{"formula": "alpha-TeO₂", "sg": "P4₁2₁2", "case": "interstitial chlorine atom (Clᵢ), using elemental reference phases for the atomic chemical potentials", "xc": "HSE06", "remark": "a lower state may be missing; not checked against measurements", "defect formation energy at mid-gap [eV]": 2.03, "most stable charge state with the Fermi level at midgap [e]": -1, "ΔEf(q = +1) with the Fermi energy at the VBM [eV]": 1.28, "ΔEf(q = -1) with the Fermi energy at the VBM [eV]": 4.13}